- Ca8As5P (I-4), Si substituting for As (site 1 of 2), 1 in 10: r²SCAN substitution energy 2.31 eV
- SrY2Al9 (R-3m), neutral Y interstitial, 48-atom cell: HSE electronic DOS in a window of about ±0.4 eV centered on the Fermi energy 0.389 states/eV per atom
- CsNaTiO₃ (Cmcm), P at the O position (P_O) (6-fold site), 1 out of 18: DFT-LDA total spin magnetic moment of the cell 1 Bohr magnetons, maximum atom-resolved spin moment 0.895 Bohr magnetons
- YLuO₃(11-20) (R3c), film thickness 11.4 Å: HSEsol electron affinity 1.92 eV
- ZrTaCSn (P-3m1): PET-OMAD-S (machine-learned potential) C44 98.64 GPa, Poisson's ratio from the Hill-averaged bulk and shear moduli 0.275, aggregate compressional wave velocity VP 4.951 km/s, transverse acoustic velocity vT in polycrystalline form 2.757 km/s, elastic-constant Debye temperature TD 359.7 K
- NiCu₅(010) (Amm2), film thickness 7.5 Å: GGA-PBEsol vacuum work function 4.48 eV
- VPt₇(100) (I4/mmm), film thickness 7.8 Å: HSE (remark: doubtful) vacuum work function 5.34 eV
- MgScZr (P4/nmm): r²SCAN electronic DOS in a window of about ±0.4 eV centered on the Fermi energy 0.901 states/eV per atom